Calculated properties

r2SCAN gives S occupying an Al site at the coincidence-site-lattice Σ5 (310)[001] symmetric tilt boundary in θ-CuAl2 (one solute atom per 0.91 nm²) (remark: not checked against measurements) a segregation energy from a substitutional site in bulk CuAl2 (negative if bound) (most stable site) of -1.02 eV.
rev-vdW-DF2 gives S substituting for Al at the coincidence interface of Al-terminated θ-CuAl2(001) with two sheets of graphene (one solute atom per 1.08 nm², matched at 3:20 surface cells, rotated by 15°, graphene strained by 3.5% and -0.4%) (remark: not checked against measurements; an idealized interface, with no sites tried inside the graphene; the solute relaxes over 1 Å off that site) a segregation energy from a substitutional site in bulk CuAl2 (negative if bound) (most stable site) of -1.10 eV.